First-principles data

## AlInGaSb₃ (P1, no. 1)
HSE03 results
remark: doubtful: it includes the strain energy of another functional's geometry
In₂GaSb₃–Al₂GaSb₃ mixing energy (Cc endmembers as reference): 1.894 meV per atom